amorphous oxide of In and Ga in the atomic ratio 1:5, In atom (bonded to 6 O; 3.62 Å from the defect) at interstitial H (charge -1; as H on metal; nearest metals Ga at 1.6 Å, In at 2.0 Å, In at 3.3 Å, Ga at 3.4 Å and Ga at 3.5 Å)
functional: r²SCAN
remark: such values missed their lab check, which had only other elements; a learned potential made the glass; usually not the lowest form at this charge
indium-115 quadrupolar coupling C_Q: 121 MHz
electric field gradient asymmetry parameter: 0.25

MgZnO2 (Pmc21) with Mo on 12.5% of the Zn sites (2.6×10²¹ cm⁻³), ordered alloy, periodic array of neutral dopants, at the undoped r2SCAN lattice, site symmetry m, no spin-orbit coupling
functional: TASK on r2SCAN geometries
remark: not checked against measurements; the host is distorted throughout the cell; another form is close in energy, and other methods may prefer it; the valence band edge is ill-defined
centroid of the minority-spin Mo d resonance in the conduction band, measured from the valence band maximum: 5.68 eV
lower edge of the minority-spin Mo d resonance in the conduction band relative to the valence band maximum: 4.73 eV
top of the minority-spin Mo d level in the conduction band above the valence band edge: 8.46 eV
electron filling of the minority-spin molybdenum d level within the conduction band: 0.0 %
minority-spin Mo d conduction-band level weight on Mo: 64 %

amorphous In-Ga oxide (In:Ga = 1:2), O atom (bonded to 3 In and 1 Ga; 2.56 Å from the defect) at an O vacancy (charge +2; the missing O was bonded to 1 In and 2 Ga; nearest metals Ga at 1.8 Å, In at 2.1 Å, Ga at 2.6 Å, Ga at 3.2 Å and In at 3.3 Å)
functional: HSE06 on r2SCAN geometries
remark: such values missed their lab check; a learned potential made the glass; includes a lasting rearrangement of the glass
¹⁷O quadrupole coupling constant (C_Q): -3.82 MHz

HZO (HfZrO4) [Pc], Ta on the Hf site paired with Ga on the Hf site (TaHf–GaHf), polar orthorhombic phase, Hf and Zr in alternate (001) planes, charge -2, atom: Ta with 7 O at 1.90 to 2.17 Å, part of the defect
functional: r2SCAN ΔSCF
remark: such values missed their lab check, which had only other elements; the frozen core may make Ta's shifts 10 to 20% too large
initial-state Ta 4f binding-energy shift with respect to the Ta_Hf defect with charge +1: -1.12 eV

polar orthorhombic HfO2 (space group 29) with cation-site Ho at 12.5% and compensating O vacancies on 3.12% of the O sublattice, stress-free, one quasi-random Hf28Ho4O62 cell
functional: r²SCAN
remark: not checked against measurements
a: 5.262 angstrom
b-axis lattice parameter: 5.068 angstrom
c: 5.122 angstrom

orthorhombic titanium disilicide (TiSi2) [Cmcm], freestanding nanowire (growth direction [001], diameter 0.45 nm), 4 atoms per repeat, as TiSi3
functional: RPBE on rescaled r2SCAN geometries
remark: partly reconstructed from the ideal cut
Fermi-level DOS per atom: 0.547 states/(eV atom)

single layer of WS2, one impact of a neutral 25 eV Ar atom, incident along the normal, aimed at a point 0.1 Å from the highest W atom, on a line that passes 1.77 Å from S at the top and 1.80 Å from S at the top, slab at 0 K, at the moment of the greatest force on the projectile
functional: r²SCAN
remark: not checked against measurements; one trajectory, not a mean
relative potential energy (reference: substrate at rest, projectile far from the surface): 18.36 eV

hydroxylated rutile SnO2(110) with 4.7 terminal and 4.7 bridging OH groups per nm², reaction O-H* + O-GaEt2* → (O)2GaEt* + C2H6 (later ligand exchange; following O-H* + GaEt3 → O-GaEt2* + C2H6; the grafted Ga is bonded to one O and one OH of the surface), 1.29 nm² cell
functional: HSE06-D3(BJ)//r2SCAN+rVV10
remark: not checked against measurements; sensitive to the slab's thickness
ΔE_rxn (separated products, best site found): 0.31 eV

amorphous In-Zn oxide (In:Zn = 1:1), In atom (bonded to 6 O; 3.94 Å from the defect) at interstitial H (charge -1; as H on metal; nearest metals In at 1.8 Å, In at 2.7 Å, Zn at 2.9 Å, In at 2.9 Å and Zn at 3.5 Å)
functional: HSE06 on r2SCAN geometries
remark: such values missed their lab check, which had only other elements; a learned potential made the glass; the structure isn't a minimum in HSE06; usually not the lowest form at this charge
indium-115 quadrupolar coupling C_Q: -427 MHz

CHCHCHC* → CCHCHC* + H* on Rh(100)
functional: RPBE//rev-vdW-DF2
energy barrier for the surface reaction from the adsorbed initial state: 0.38 eV

gaseous V(SiMe3)Cl3⁻, triplet, anion of: trichloro(trimethylsilyl)vanadium
functional: ωB97X-D3(BJ)
q_Hirshfeld(V): 0.16 e
Hirshfeld fragment charge of the Me3Si group: -0.24 e
per-atom Cl Hirshfeld charge: -0.30 e
Hirshfeld atomic spin population of vanadium: 1.90
SiMe3 Hirshfeld spin population: -0.04
Hirshfeld N_α − N_β for each Cl atom: 0.05

F at the Σ5 (310)[001] symmetric tilt grain boundary in fcc Al, most stable interstitial site, one solute atom per 1.01 nm²
functional: r²SCAN
remark: this method missed its lab check
segregation energy from its most stable form, off the lattice sites beside an empty Al site, in bulk Al (negative if bound): -0.56 eV